DFT results

[PBEsol] trigonal SrMg2AsSb (P3m1), at the lattice parameters of CaMg2AsSb: calculated smallest direct gap = 1.183 eV
[r²SCAN] trigonal Ba3Al2MoO9 (P-3m1), external pressure of 2 GPa: calculated band gap = 2.0 eV